* tetragonal Ga2TeS2 [I41md, tetragonal]: DFT-PBEsol one-third of the trace of the high-frequency dielectric tensor 6.819, long-wavelength refractive index n∞ averaged over polarisation directions 2.611, signed birefringence (nε − nω) -0.093
* ZnCdSSe [Cm], -1% biaxial strain in the (001) plane: DFT-PBEsol (remark: doubtful) one-third of the trace of the high-frequency dielectric tensor 6.819, long-wavelength refractive index n∞ averaged over polarisation directions 2.611
* tetragonal AuGaSnS4 [I-4, tetragonal], fixed AgGaSnS4 cell: DFT-PBEsol (remark: doubtful) one-third of the trace of the high-frequency dielectric tensor 9.165, long-wavelength refractive index n∞ averaged over polarisation directions 3.027
* BeCdSn2P4 [I-4]: DFT-PBEsol (remark: doubtful) one-third of the trace of the high-frequency dielectric tensor 12.21, long-wavelength refractive index n∞ averaged over polarisation directions 3.495